DFT results

Formula	Symmetry	Method	Mean distance from Lu to its 10 nearest neighbours [Å]
LuScMn₄C₄	#22	r²SCAN	2.655